Calculated properties

Calculations on tetragonal Ga2Y2Ca (space group P4/mbm, No. 127) with r2SCAN yield an electric field gradient Vzz at Ca of 3.47 ×10²¹ V/m², an asymmetry parameter of the electric field gradient at Ca of 0.00, a magnitude of e²qQ/h at the Ca site of 3.42 MHz, a highest Ca NQR frequency of 0.733 MHz and an asymmetry parameter of the electric field gradient at Y of 0.23.
Calculations on rhombohedral Pt3MgB (space group R-3m, No. 166) with r2SCAN yield an electric field gradient Vzz at Pt of -14.2 ×10²¹ V/m² and an asymmetry parameter of the electric field gradient at Pt of 0.01.